Simulation summary

La-Pd-Sn compound La3Pd2Sn7 (space group Cmmm, no. 65) by r2SCAN -> formation energy per atom -0.76 eV atom⁻¹
C13H9BrN2 (space group P-1, no. 2) by HSE06 -> theoretical band gap 2.31 eV
MoN2 (space group P63/mmc) by r2SCAN -> abs(CQ) for N 3.32 MHz, highest NQR transition frequency for N 2.49 MHz
lanthanum zinc nitride (La3ZnN) (space group Pnma, no. 62) by r²SCAN+rVV10 -> reflectance (λ = 450 nm) 52 %, reflectance (λ = 550 nm) 57 %, reflectance (λ = 633 nm) 56 %, reflectance (λ = 650 nm) 56 %
Ca-Ag-Zn compound CaAg2Zn2 (space group I4/mmm, no. 139) by r2SCAN -> Re(ε) at 633 nm -18, imaginary part of the dielectric constant at a wavelength of 633 nm 8.5
Co-Ni compound Co4Ni3 (space group P63/m, no. 176) by r2SCAN -> formation energy per atom 0.01 eV atom⁻¹
Rb3TbAc2Se6 (space group C2/m) by r²SCAN+rVV10 shifted to the HSE06 gap -> zero-frequency electronic refractive index 2.19, high-frequency dielectric constant ε∞ 4.79, refractive index n (λ = 589 nm) 2.31, Δn(λ → ∞) 0.099, double refraction for 589 nm light 0.130, V-number 12
Hf-Zr-Co compound Hf3Zr4Co2 (space group C2/m, no. 12) by r2SCAN -> reflectance (λ = 450 nm) 51 %, reflectance (λ = 550 nm) 55 %, reflectance (λ = 633 nm) 55 %, reflectance (λ = 650 nm) 55 %
Ti-Ta-Au compound TiTa2Au (space group P4mm, no. 99) by r2SCAN -> average partial charge on titanium by Bader partitioning 1.17 e, average partial charge on tantalum by Bader partitioning 0.15 e, average partial charge on gold by Bader partitioning -1.46 e
Sr-Pt-Ga compound Sr2PtGa (space group P21/m, no. 11) by r2SCAN -> platinum 5d occupation number per atom 9.3, mean energy of the filled platinum 5d states measured from the Fermi level -3.10 eV, gallium 4s occupation number per atom 1.6, mean energy of the filled gallium 4s states measured from the Fermi level -6.22 eV, gallium 4p occupation number per atom 2.9, mean energy of the filled gallium 4p states measured from the Fermi level -1.95 eV
AuGeTe4 (space group C2/m) by r²SCAN+rVV10 -> theoretical band gap 0.00 eV
BaScSb (space group P4/nmm) by r²SCAN+rVV10 -> reflectance (λ = 450 nm) 33 %, reflectance (λ = 550 nm) 26 %, reflectance (λ = 633 nm) 28 %, reflectance (λ = 650 nm) 28 %
gadolinium molybdenum oxide (GdMo5O8) (space group P21/c, no. 14) by r²SCAN+U shifted to the HSE06 gap -> refractive index at 589 nm for light polarized at 12° to a 3.07, nb(589 nm) 3.08, 589 nm refractive index for polarization 32° off the c-axis 3.33
Th-Pt-Al compound ThPtAl (space group P-62m, no. 189) by r2SCAN -> N(EF) 0.33 per eV per atom
bismuth americium vanadium oxide (BiAmV2O8) (space group I-4m2, no. 119) by HSE06 -> theoretical band gap 3.25 eV
barium palladium tin arsenide (BaPd4SnAs2) (space group P4/mmm, no. 123) by r2SCAN -> CIELAB lightness 75, redness (a*) 7, b* 9, CIELAB chroma 11